Q: What does PBEsol on HSE06 geometries give for a Si vacancy (charge -2; spin moment 2 μB; 3.9 Å into the 4H-SiC from the interface at the C face (000-1) of 4H-SiC; nearest its centre are C at 2.0 Å, C at 2.1 Å and C at 2.1 Å) in a stack of 4H-SiC/SiO₂ heterostructure formed on the polar faces (model no. 4) (remark: atoms' shifts narrowly missed their lab check; one small model of the interface)?
A: The initial-state C 1s binding-energy shift caused by the defect (one atom 2.0 Å from the defect's centre) is -1.81 eV, the initial-state C 1s binding-energy shift caused by the defect (one atom 2.1 Å from the defect's centre, the 3rd highest in value of 3 sorts there) is -1.86 eV, the initial-state C 1s binding-energy shift caused by the defect (one atom 2.1 Å from the defect's centre, the 2nd highest in value of 3 sorts there) is -0.85 eV, the initial-state C 1s binding-energy shift caused by the defect (one atom 2.1 Å from the defect's centre, the highest in value of 3 sorts there) is -0.79 eV, the initial-state Si 2p binding-energy shift caused by the defect (mean over 4 atoms 3.0 Å from the defect's centre, the lower in value of 2 sorts there) is -1.05 eV and the initial-state Si 2p binding-energy shift caused by the defect (one atom 3.0 Å from the defect's centre, the higher in value of 2 sorts there) is -0.92 eV.